Computed values

Compound & Symmetry & Case & Theory & Remark & Result & experiment \\
\hline
ScY3O6 & R-3 & In incorporated on the Sc sublattice (InSc) (site 1 of 2), sublattice concentration 1/4 & vdW-DF & - & calculated widest gap near the Fermi level 4.605 eV; calculated gap between filled and empty levels 4.605 eV & - \\
(010) Al4GaAs2Sb3 surface & Cm & film 8.4 angstroms in thickness & HISS+SOC & - & calculated smallest direct gap 1.653 eV & - \\
Zr6PdBi2 & P31m & - & MS-B86bl & - & density of states within about 0.4 eV of the Fermi level 0.751 states/eV per atom & - \\
CuPd2Ca2 & Fdd2 & - & r2SCAN & - & volume 20.7 Å³/atom & - \\
PbSn2Sr3Ba3Ge3 & C2 & - & TM & - & density of states within about 0.4 eV of the Fermi level 0.455 states/eV per atom & - \\
RuO2 (ruthenium(IV) oxide) & C2/m & (100) slab, film 20.7 angstroms in thickness & TASK & - & work function 5.56 eV & RuO2 (P42/mnm): work function = 5 eV \\
Ru2Al2Cu & P4/m & - & r2SCAN & - & density of states within about 0.4 eV of the Fermi level 0.601 states/eV per atom & - \\
H8CdCuO4Cl4 & P-1 & neutral H vacancy (site 3 of 4), 36-atom cell & r2SCAN & - & net spin moment of the cell 1 μB; largest spin moment on one atom 0.630 μB & - \\
(100) Al3Ga2InP6 surface & C2 & film 17.6 angstroms in thickness & LDA & - & ionization energy 5.67 eV & - \\
RuWHfC & P-6m2 & Cr incorporated on the W sublattice (CrW), sublattice concentration 1/8 & r2SCAN & - & density of states within about 0.4 eV of the Fermi level 0.542 states/eV per atom & - \\
(001) MnVZr2Ge2 surface & P-4m2 & film 21.2 angstroms in thickness & PBEsol+DMFT & - & calculated band gap 0.00 eV & - \\
Zn3Ti3N & Fd-3m & Co incorporated on the Zn sublattice (CoZn) (6-fold site), sublattice concentration 1/12 & r2SCAN & - & substitution energy 0.47 eV & - \\
CuRhSr2O6 & - & (100) surface slab, approximately 10 Å thick, with C on the outermost O sites & HSE06 & doubtful & net magnetic moment 0.20 μB/atom & - \\
NbSn2S6 & - & neutral S-on-Sn antisite in a sheet, 27-atom cell & optB88-vdW & - & density of states within about 0.4 eV of the Fermi level 0.287 states/eV per atom & - \\
Ba2SI2 & C2/m & - & r2SCAN+D3(BJ) & - & volume 42.8 Å³/atom & - \\
Hg2ZnAu2Y2 & Cm & - & HSE12 & - & volume 21.7 Å³/atom & - \\
HfNbSe3Te & Pm & - & rVV10 & - & bulk modulus 37 GPa & - \\
Al4CoTi & Amm2 & neutral C in an interstitial position (C_{i}), 36-atom supercell & HSE06 & - & density of states within about 0.4 eV of the Fermi level 0.361 states/eV per atom & - \\
Ga2Ti6Se & Fm-3m & - & HSE06 & doubtful: the gap is so narrow that the bands may be crossed or inverted & calculated band gap 0.09 eV & - \\
ScZn2 & P6/mmm & (11-20) surface, 8.6 Å film & HSE06 & doubtful: it includes the strain energy of another functional's geometry & surface energy 1.58 J/m2 & - \\
CsLiI2 & P4/nmm & (100) surface, 11.0 Å film & r2SCAN & - & surface energy 0.13 J/m2 & - \\
HgCu2GeSe3Te & Amm2 & - & PET-OMat-S (machine-learned potential) & - & volume 25.4 Å³/atom & - \\
ZrWGe & Pnma & neutral Ge vacancy, 24-atom cell & LDA & - & density of states within about 0.4 eV of the Fermi level 0.491 states/eV per atom & - \\
Zn3Mo2O9 & P21/m & - & vdW-DF2 & doubtful: it includes the strain energy of another functional's geometry & formation energy -2.06 eV/atom & - \\
In8Mg & - & (001) surface slab, roughly 10 angstroms thick & HSE06 & - & work function 3.92 eV & - \\
weberite-type InAg2MgF7 & - & Hg incorporated on the In sublattice (HgIn), sublattice concentration 1/4 & BEEF-vdW & - & calculated widest gap near the Fermi level 1.668 eV; calculated gap between filled and empty levels 0.000 eV & - \\
LiCdBO3 & P-1 & (001) surface, 11.0 Å film & HISS+SOC & - & electron affinity 2.32 eV & - \\
Ga3In2As3Sb2 & Cm & - & HSE06 & - & calculated smallest direct gap 0.356 eV & - \\
In2Ga5P2As5 & Imm2 & neutral As vacancy (site 5 of 5), 28-atom cell, from the pure elements & MACE-MPA-0 (machine-learned potential) & - & formation energy 2.49 eV & - \\
(110) Zn13Ni surface & C2/m & film 12.0 angstroms in thickness & HSE06 & doubtful: it includes the strain energy of another functional's geometry & surface energy 0.85 J/m2 & - \\
MnFe2 & P-3m1 & - & HSE06 & doubtful & calculated band gap 0.00 eV & - \\
Pt3Hf2S7Se3 & - & neutral Pt on the Hf site (PtHf) (next to 1 S and 5 Se) in a sheet, vs. pure elements, 30 atoms/cell & PBEsol & - & formation energy 3.08 eV & - \\